Simulation summary

With HSE06, we obtain for the (110) surface of FeCo2Pt (P4mm) (3.7 Å film) a calculated band gap Eg of 0.00 eV. With LDA, we obtain for tetragonal Zr2ZnAl(100) (I4/mmm) (slab thickness = 10.7 Å) a work function of 3.53 eV.